{"compound": "one H2O molecule on free-standing monolayer h-BN with a ten-atom hole (two fused rings) whose 8 rim atoms each carry one H", "system": "the relaxed defect's two sides differ, and one is called the upper", "method": "RPBE-D3(0) on r2SCAN+rVV10 geometries", "remark": "r2SCAN+rVV10 missed its lab check on the few such cases measured; the molecule can also react with the sheet; partly strain, at r2SCAN+rVV10's lattice constant", "barrier to pass through the sheet from its physisorption well on the upper side [eV]": 0.062}